Compound  Symmetry  Functional  Result
RbNbV2O8  Pnma  r²SCAN  energy above hull (E_hull) 0.0 meV/atom; E_coh 5.93 eV atom⁻¹; density 3.58 g cm⁻³
Ca2Pd3In  R-3m  r²SCAN  ΔE_f -0.8 eV atom⁻¹